Calculated properties

Formula	Symmetry	System	Theory	Remark	Single stable charge state of the dopant [e]
alpha-arsenic tritelluride	-	selenium replacing tellurium, on the 4i site with 3 As neighbours at a mean 2.80 Å	DD-RSH-CAM	a further charge may be stable; this method missed its lab check	0.00
ordered Mg₀.₁₂₅Zn₀.₈₇₅Se	F4̄3m, cubic	beryllium replacing zinc, an ordered alloy, on the 24g site with 4 Se neighbours at a mean 2.46 Å	r²SCAN with HSE06 band edges	-	0.00